Computed values

DFT (PBEsol) gives Y$_5$SnSe$_4$ (space group I4/m) a lowest zone-centre optic mode frequency (negative when imaginary) of 68.24 cm-1.
DFT (PBEsol) gives B$_4$NP$_2$As (space group Cm) a lowest zone-centre optic mode frequency (negative when imaginary) of 130.2 cm-1.
DFT (PBEsol) predicts that W$_6$Mo (space group I4/mmm) has a lowest zone-centre optic mode frequency (negative when imaginary) of 81.36 cm-1.
PET-OMat-S (machine-learned potential) predicts that PtAu$_4$Ag$_4$ (space group I4/mmm) has a lowest zone-centre optic mode frequency (negative when imaginary) of 70.22 cm-1.
DFT (PBEsol) predicts that Ir3Zn7 (space group C2/m) has a lowest zone-centre optic mode frequency (negative when imaginary) of 48.31 cm-1.
DFT (PBEsol) predicts that Ba$_4$PBiO (space group I4mm) has a lowest zone-centre optic mode frequency (negative when imaginary) of 22.73 cm-1.
DFT (PBEsol) predicts that Mg2Au3Ag4 (space group C2/m) has a lowest zone-centre optic mode frequency (negative when imaginary) of 53.30 cm-1.
DFT (PBEsol) gives Sn$_2$GeSi (space group Ama2) a lowest zone-centre optic mode frequency (negative when imaginary) of 21.56 cm-1.
DFT (LDA) gives Ca2PbI6 (space group P-31m) a lowest zone-centre optic mode frequency (negative when imaginary) of 20.89 cm-1.
DFT (PBEsol) gives Pd$_7$InSb$_2$As$_2$ (space group C2/m) (remark: doubtful: it relaxed to a cell whose proportions differ from the given one's by over 8%) a lowest zone-centre optic mode frequency (negative when imaginary) of 28.58 cm-1.
SevenNet-0 (machine-learned potential) predicts that CaCuBi (space group Pnma) has a lowest zone-centre optic mode frequency (negative when imaginary) of 35.67 cm-1.
DFT (PBEsol) gives SrAg$_2$Al$_2$ (space group I4/mmm) a lowest zone-centre optic mode frequency (negative when imaginary) of 81.74 cm-1.
DFT (PBEsol) predicts that TiNb$_3$C$_3$ (space group R3m) has a lowest zone-centre optic mode frequency (negative when imaginary) of 76.21 cm-1.
PET-OMat-S+D3(BJ) (machine-learned potential) predicts that HfVSnS6 (space group Cm) has a lowest zone-centre optic mode frequency (negative when imaginary) of 38.29 cm-1.
PET-OMAD-S (machine-learned potential) predicts that PtPd$_2$Cu (space group Cmcm) has a lowest zone-centre optic mode frequency (negative when imaginary) of 77.32 cm-1.
SevenNet-l3i5 (machine-learned potential) predicts that LaCu$_2$F$_6$ (space group C2/m) has a lowest zone-centre optic mode frequency (negative when imaginary) of 49.17 cm-1.
EAM (force field) predicts that PtAgCu2 (space group I4/mmm) (remark: doubtful: it relaxed to a cell whose proportions differ from the given one's by over 8%) has a lowest zone-centre optic mode frequency (negative when imaginary) of 109.2 cm-1.
DFT (PBEsol) predicts that TaPt$_8$ (space group I4/mmm) has a lowest zone-centre optic mode frequency (negative when imaginary) of 91.54 cm-1.
SevenNet-0 (machine-learned potential) predicts that MnFe$_2$PdNi$_2$ (space group P4/mmm) has a lowest zone-centre optic mode frequency (negative when imaginary) of 72.20 cm-1.
PET-MAD-S 1.6 (machine-learned potential) predicts that BaCa2Au2 (space group Cmc21) has a lowest zone-centre optic mode frequency (negative when imaginary) of 34.74 cm-1.
PET-OMat-S+D3(BJ) (machine-learned potential) gives Al$_5$As$_3$Sb$_2$ (space group Cm) a lowest zone-centre optic mode frequency (negative when imaginary) of 56.48 cm-1.
PET-OMat-S (machine-learned potential) gives CaMg4La5 (space group P4/mmm) a lowest zone-centre optic mode frequency (negative when imaginary) of 36.28 cm-1.
PET-MAD-S 1.6+D3(BJ) (machine-learned potential) predicts that LaFAt$_2$ (space group R3m) has a lowest zone-centre optic mode frequency (negative when imaginary) of 46.09 cm-1.
DFT (PBEsol) predicts that Mg$_6$La$_2$Ge$_3$ (space group P-62m) has a lowest zone-centre optic mode frequency (negative when imaginary) of 80.79 cm-1.
DFT (PBEsol) predicts that Ag$_3$Sn$_4$ (space group C2/m) has a lowest zone-centre optic mode frequency (negative when imaginary) of 46.36 cm-1.
DFT (PBEsol) predicts that Ca$_2$Pd$_6$Ge$_3$ (space group P-62m) has a lowest zone-centre optic mode frequency (negative when imaginary) of 84.68 cm-1.
PBEsol+D3(BJ) gives As$_2$SSe$_2$ (space group R-3m) a lowest zone-centre optic mode frequency (negative when imaginary) of 72.56 cm-1.
PET-MAD-S 1.6 (machine-learned potential) predicts that Fr2HgF2Cl2 (space group I4/mmm) has a lowest zone-centre optic mode frequency (negative when imaginary) of 54.36 cm-1.
DFT (PBEsol) predicts that CaMg$_2$S$_3$ (space group Immm) has a lowest zone-centre optic mode frequency (negative when imaginary) of 139.9 cm-1.
DFT (PBEsol) gives LaRhPdP$_2$ (space group P4/nmm) a lowest zone-centre optic mode frequency (negative when imaginary) of 88.12 cm-1.
MACE-MPA-0 (machine-learned potential) predicts that SrLa$_2$Sn$_2$ (space group P4/mbm) has a lowest zone-centre optic mode frequency (negative when imaginary) of 36.43 cm-1.
SevenNet-l3i5 (machine-learned potential) gives Ni$_3$Au$_2$CuSn$_6$ (space group P-31m) a lowest zone-centre optic mode frequency (negative when imaginary) of 51.59 cm-1.